r²SCAN+rVV10 with HSE06 band edges run on ordered CdGeAs₁.₅P₀.₅ [C2], Cd-site Nd (Nd_{Cd}) (remark: 4f levels left out) finished: transition level above valence band (+1/0) = 0.81 eV, transition level below conduction band (+1/0) = 0.00 eV